Computed values

the reaction Me-amd* + NH3* → HMe-amd* + NH2* on Ru(0001), HMe-amd: N,N'-dimethylacetamidine, Me-amd: N,N'-dimethylacetamidinate; r2SCAN+rVV10//rev-vdW-DF2 (remark: the same calculation in rev-vdW-DF2 missed its lab check); activation energy relative to the separately adsorbed reactants 0.78 eV
reaction Mo(PhEt)* + O* → Mo* + cyclo[C(CH2CH3)(O)CHCHCHCHCH]* on Mo(110), PhEt: ethylbenzene; optB88-vdW//rev-vdW-DF2 (remark: the same calculation in rev-vdW-DF2 missed its lab check; the saddle is only one stage's, and another may be higher; the barrier may be far too high, as the path may not begin at the reactant's lowest pose; DFT didn't follow the whole path); activation energy relative to the separately adsorbed reactants 2.85 eV
reaction Rh(C2H4)2(acac)* + O* → Rh(C2H4)2* + CH3C(O)2CHC(CH3)O* on Rh(211), acac: acetylacetonate; rev-vdW-DF2 (remark: this method missed its lab check; only an estimate, as no saddle converged); activation energy relative to the separately adsorbed reactants 0.60 eV
hfac* + HCOOH* → Hhfac* + HCOO* on Cu(111), Hhfac: hexafluoroacetylacetone (enol), hfac: hexafluoroacetylacetonate; optB88-vdW//rev-vdW-DF2 (remark: the same calculation in rev-vdW-DF2 missed its lab check); activation energy relative to the separately adsorbed reactants 0.08 eV